Crystal; System; Method; Remark; Initial-state Ga 1s core-level binding energy shift relative to the Ga average in the defect-free film [eV]; Change in the atom's initial-state Ga 1s binding energy on introducing the defect [eV]
am-Ga2O3; "Ga atom (bonded to 4 O; 4.00 Å from the defect) at an O vacancy holding two H (charge 0; as two H on metals; the missing O was bonded to 3 Ga; nearest metals Ga at 1.8 Å, Ga at 1.9 Å, Ga at 2.0 Å, Ga at 2.8 Å and Ga at 3.2 Å)"; r2SCAN; "not checked against measurements; a learned potential made the glass; with the core hole its sign may differ"; 0.45; 0.01
In-Ga-O in the amorphous phase (In:Ga at. ratio 1:2); "Ga atom (bonded to 4 O; 3.53 Å from the defect) at interstitial H (charge +1; as a hydroxyl; nearest metals Ga at 2.3 Å, Ga at 2.4 Å, In at 2.8 Å, Ga at 3.0 Å and Ga at 3.0 Å)"; r2SCAN; "not checked against measurements; a learned potential made the glass; without the cell's charged background, about 0.2 eV higher per unit of positive charge; with the core hole its sign may differ"; -0.18; 0.10
amorphous multicomponent oxide with In, Ga and Zn cations in a mole ratio of 2:3:1; "Ga atom (neighbours O at 1.81, 1.83 and 1.88 Å; H at 1.56 Å; nearest metal Ga at 2.78 Å; 1.56 Å from the defect) at interstitial H (charge -1; as H on metal; nearest metals Ga at 1.6 Å, Ga at 2.3 Å, Ga at 2.5 Å, Ga at 2.7 Å and Ga at 3.0 Å)"; r2SCAN; "not checked against measurements; a learned potential made the glass; usually not the lowest form at this charge; without the cell's charged background, about 0.2 eV higher per unit of positive charge; with the core hole its sign may differ"; -0.33; -0.62
Ga-Zn-O in the amorphous phase (Ga:Zn at. ratio 5:1); "Ga atom (bonded to 5 O; 3.70 Å from the defect) at interstitial H (charge -1; as H on metal; nearest metals Ga at 1.5 Å, Zn at 2.0 Å, Ga at 3.0 Å, Ga at 3.3 Å and Ga at 3.3 Å)"; r2SCAN; "not checked against measurements; a learned potential made the glass; usually not the lowest form at this charge; includes a lasting rearrangement of the glass; without the cell's charged background, about 0.2 eV higher per unit of positive charge; with the core hole its sign may differ"; 0.07; 0.12